Compound	Space group	Theory	Calculated energy gap [eV]
ScPdBaSe3	#11	HSE06	0.00
AuAsTe	#46	r2SCAN+rVV10	0.00